DFT results

P1 Ta2 (#140) by DFT-PBEsol → elastic tensor component C33 282.9 GPa, elastic tensor component C44 75.09 GPa, Poisson's ratio from the Hill-averaged bulk and shear moduli 0.334, isotropic aggregate VP 4.988 km/s, polycrystalline transverse sound velocity 2.492 km/s, Debye temperature from elastic constants 335.8 K
Au2 La1 Li1 Zn2 (#12) by DFT-PBEsol (remark: doubtful: it relaxed to a cell whose proportions differ from the given one's by over 8%) → elastic tensor component C33 100.3 GPa, elastic tensor component C44 12.14 GPa, Poisson's ratio from the Hill-averaged bulk and shear moduli 0.377, isotropic aggregate VP 3.380 km/s, polycrystalline transverse sound velocity 1.501 km/s, Debye temperature from elastic constants 188.3 K
F5 Pb2 Rb1 (#139) by vdW-DF3-opt2 → elastic tensor component C33 33.54 GPa, elastic tensor component C44 8.43 GPa, Poisson's ratio from the Hill-averaged bulk and shear moduli 0.282, isotropic aggregate VP 2.773 km/s, polycrystalline transverse sound velocity 1.528 km/s, Debye temperature from elastic constants 192.1 K
Hf4CN (I41md) by DFT-PBEsol → elastic tensor component C33 392.8 GPa, elastic tensor component C44 125.2 GPa, Poisson's ratio from the Hill-averaged bulk and shear moduli 0.271, isotropic aggregate VP 5.059 km/s, polycrystalline transverse sound velocity 2.835 km/s, Debye temperature from elastic constants 376.6 K
Ta4Ni3 (P6/mmm) by DFT-r2SCAN → elastic tensor component C33 443.6 GPa, elastic tensor component C44 98.99 GPa, Poisson's ratio from the Hill-averaged bulk and shear moduli 0.262, isotropic aggregate VP 5.198 km/s, polycrystalline transverse sound velocity 2.952 km/s, Debye temperature from elastic constants 400.2 K
Br2 H1 In1 (#140) by SG4 (remark: doubtful: it relaxed to a cell whose proportions differ from the given one's by over 8%) → elastic tensor component C33 12.58 GPa, elastic tensor component C44 6.98 GPa, Poisson's ratio from the Hill-averaged bulk and shear moduli 0.318, isotropic aggregate VP 2.330 km/s, polycrystalline transverse sound velocity 1.203 km/s, Debye temperature from elastic constants 135.7 K
Sc6 Zn7 (#166) by DFT-PBEsol → elastic tensor component C33 120.8 GPa, elastic tensor component C44 36.13 GPa, Poisson's ratio from the Hill-averaged bulk and shear moduli 0.315, isotropic aggregate VP 4.858 km/s, polycrystalline transverse sound velocity 2.523 km/s, Debye temperature from elastic constants 323.1 K
Ge1 Hf1 N2 O1 (#107) by DFT-HSE06 → elastic tensor component C33 325.5 GPa, elastic tensor component C44 21.04 GPa, Poisson's ratio from the Hill-averaged bulk and shear moduli 0.386
Mn1 Ru5 Si4 (#123) by DFT-r2SCAN (remark: not the ground state) → elastic tensor component C33 422.3 GPa, elastic tensor component C44 69.13 GPa, highest spin moment of any atom 3.777 μB, Poisson's ratio from the Hill-averaged bulk and shear moduli 0.318, isotropic aggregate VP 6.618 km/s, polycrystalline transverse sound velocity 3.417 km/s
Cl2 Hg1 (#166) by optB88-vdW → elastic tensor component C33 27.74 GPa, elastic tensor component C44 7.14 GPa, Poisson's ratio from the Hill-averaged bulk and shear moduli 0.332
Cu1 Ga3 Sc2 (#156) by DFT-HSE06 → elastic tensor component C33 154.1 GPa, elastic tensor component C44 79.45 GPa, Poisson's ratio from the Hill-averaged bulk and shear moduli 0.190, isotropic aggregate VP 5.681 km/s, polycrystalline transverse sound velocity 3.513 km/s, Debye temperature from elastic constants 445.1 K
Au3 Hf5 (#123) by DFT-r2SCAN → elastic tensor component C33 170.6 GPa, elastic tensor component C44 69.30 GPa, Poisson's ratio from the Hill-averaged bulk and shear moduli 0.356, isotropic aggregate VP 3.668 km/s, polycrystalline transverse sound velocity 1.733 km/s, Debye temperature from elastic constants 213.8 K
I-Cu₂WS₄ (#121) by r2SCAN+rVV10 → elastic tensor component C33 28.84 GPa, elastic tensor component C44 12.97 GPa, Poisson's ratio from the Hill-averaged bulk and shear moduli 0.226
1T-ZrSe₂, at 0.5 GPa by HSE06+D3(BJ) → elastic tensor component C33 70.14 GPa, elastic tensor component C44 22.21 GPa, Poisson's ratio from the Hill-averaged bulk and shear moduli 0.205
Ti2N2Se (P63/mmc) by DFT-r2SCAN → elastic tensor component C33 252.8 GPa, elastic tensor component C44 66.20 GPa, Poisson's ratio from the Hill-averaged bulk and shear moduli 0.325, isotropic aggregate VP 6.948 km/s, polycrystalline transverse sound velocity 3.541 km/s, Debye temperature from elastic constants 504.8 K
YCdAsO (P4/nmm), on the lattice of YZnAsO by DFT-r2SCAN → elastic tensor component C33 152.3 GPa, elastic tensor component C44 44.22 GPa, Poisson's ratio from the Hill-averaged bulk and shear moduli 0.297, isotropic aggregate VP 5.183 km/s, polycrystalline transverse sound velocity 2.782 km/s, Debye temperature from elastic constants 358.1 K
Nb3 Zn2 (#139) by DFT-PBEsol → elastic tensor component C33 194.6 GPa, elastic tensor component C44 5.76 GPa, Poisson's ratio from the Hill-averaged bulk and shear moduli 0.435
V1 W7 (#123) by DFT-r2SCAN → elastic tensor component C33 529.3 GPa, elastic tensor component C44 132.7 GPa, Poisson's ratio from the Hill-averaged bulk and shear moduli 0.294, isotropic aggregate VP 5.290 km/s, polycrystalline transverse sound velocity 2.856 km/s, Debye temperature from elastic constants 380.1 K
YTi3N4 (P63/mmc) by DFT-PBEsol → elastic tensor component C33 491.9 GPa, elastic tensor component C44 188.1 GPa, Poisson's ratio from the Hill-averaged bulk and shear moduli 0.223, isotropic aggregate VP 9.188 km/s, polycrystalline transverse sound velocity 5.484 km/s, Debye temperature from elastic constants 831.0 K
LaB6 (Pm-3m) by DFT-r2SCAN → elastic tensor component C33 491.8 GPa, elastic tensor component C44 100.0 GPa, Poisson's ratio from the Hill-averaged bulk and shear moduli 0.190, isotropic aggregate VP 8.824 km/s, polycrystalline transverse sound velocity 5.461 km/s, Debye temperature from elastic constants 825.9 K [expt.: C44 90.1 GPa (single crystal, 300 K, sound velocity), Poisson's ratio 0.2, Debye temperature 438 K (calorimetric)]
Br6 Li2 Pd1 (#148) by BEEF-vdW → elastic tensor component C33 16.52 GPa, elastic tensor component C44 2.45 GPa, Poisson's ratio from the Hill-averaged bulk and shear moduli 0.292
Ge3 Pd4 Ti1 (#139) by DFT-HSE06 → elastic tensor component C33 168.4 GPa, elastic tensor component C44 19.51 GPa, Poisson's ratio from the Hill-averaged bulk and shear moduli 0.424, isotropic aggregate VP 4.393 km/s, polycrystalline transverse sound velocity 1.597 km/s, Debye temperature from elastic constants 217.5 K
TaNb2W4Cr (R-3m) by DFT-PBEsol → elastic tensor component C33 397.1 GPa, elastic tensor component C44 117.6 GPa, Poisson's ratio from the Hill-averaged bulk and shear moduli 0.324, isotropic aggregate VP 5.138 km/s, polycrystalline transverse sound velocity 2.624 km/s, Debye temperature from elastic constants 348.9 K
Os1 Pd1 Sc2 (#123), on the lattice of Sc2OsNi by DFT-HSE06 → elastic tensor component C33 298.4 GPa, elastic tensor component C44 72.94 GPa, Poisson's ratio from the Hill-averaged bulk and shear moduli 0.301, isotropic aggregate VP 5.451 km/s, polycrystalline transverse sound velocity 2.908 km/s, Debye temperature from elastic constants 382.9 K
Cl6 Pt1 Ra1 (#166) by BEEF-vdW → elastic tensor component C33 57.98 GPa, elastic tensor component C44 11.71 GPa, Poisson's ratio from the Hill-averaged bulk and shear moduli 0.302, isotropic aggregate VP 2.442 km/s, polycrystalline transverse sound velocity 1.300 km/s, Debye temperature from elastic constants 140.6 K
Ca2 Cd1 O3 (#164) by DFT (LDA) → elastic tensor component C33 231.0 GPa, elastic tensor component C44 76.73 GPa, Poisson's ratio from the Hill-averaged bulk and shear moduli 0.277, isotropic aggregate VP 6.918 km/s, polycrystalline transverse sound velocity 3.841 km/s, Debye temperature from elastic constants 544.4 K
Hg3 Ir4 Si1 (#139) by DFT-PBEsol → elastic tensor component C33 250.5 GPa, elastic tensor component C44 46.85 GPa, Poisson's ratio from the Hill-averaged bulk and shear moduli 0.415, isotropic aggregate VP 3.777 km/s, polycrystalline transverse sound velocity 1.439 km/s, Debye temperature from elastic constants 193.7 K
Li1 O4 Re1 (#110) by DFT-r2SCAN → elastic tensor component C33 42.07 GPa, elastic tensor component C44 15.60 GPa, Poisson's ratio from the Hill-averaged bulk and shear moduli 0.331, isotropic aggregate VP 3.046 km/s, polycrystalline transverse sound velocity 1.531 km/s, Debye temperature from elastic constants 208.8 K
Pd5 Pt1 (#189) by DFT-PBEsol → elastic tensor component C33 316.4 GPa, elastic tensor component C44 34.38 GPa, Poisson's ratio from the Hill-averaged bulk and shear moduli 0.394, isotropic aggregate VP 4.532 km/s, polycrystalline transverse sound velocity 1.894 km/s, Debye temperature from elastic constants 260.5 K
Ga1 Pd6 Te1 (#123) by DFT-HSE06 → elastic tensor component C33 205.9 GPa, elastic tensor component C44 54.11 GPa, Poisson's ratio from the Hill-averaged bulk and shear moduli 0.365, isotropic aggregate VP 4.461 km/s, polycrystalline transverse sound velocity 2.054 km/s, Debye temperature from elastic constants 275.9 K
Al1 Pd6 Te1 (#123) by DFT-r2SCAN → elastic tensor component C33 200.1 GPa, elastic tensor component C44 50.53 GPa, Poisson's ratio from the Hill-averaged bulk and shear moduli 0.371, isotropic aggregate VP 4.565 km/s, polycrystalline transverse sound velocity 2.066 km/s, Debye temperature from elastic constants 277.6 K
Ag1 Pt5 Si1 (#123) by optB88-vdW → elastic tensor component C33 242.2 GPa, elastic tensor component C44 51.50 GPa, Poisson's ratio from the Hill-averaged bulk and shear moduli 0.375, isotropic aggregate VP 4.002 km/s, polycrystalline transverse sound velocity 1.789 km/s, Debye temperature from elastic constants 237.7 K